{"compound": "barium hafnium zirconium oxide Ba3HfZr2O9", "space_group": "Cmmm, orthorhombic", "method": "LAK", "m_e* [m₀]": 0.52}
{"compound": "2H-tungsten(IV) selenide", "system": "+2% strain along the [1-100] axis, no transverse cell relaxation", "method": "PBE+D3(BJ)", "remark": "doubtful", "m_e* [m₀]": 0.49}
{"compound": "SrCaTi2O6", "space_group": "I-42m", "system": "-3.6% biaxial strain in the (001) plane", "method": "r2SCAN", "remark": "doubtful", "m_e* [m₀]": 0.97}
{"compound": "gallium aluminum nitride GaAlN2", "space_group": "Cm, monoclinic", "method": "r2SCAN", "m_e* [m₀]": 0.24}